Calculated properties

## barium rhenium hydride (P6₃/mmc), p-type transport
HSE06+SOC results
highest power factor over relaxation time (600 K): 13 ×10¹⁰ W/(m K² s)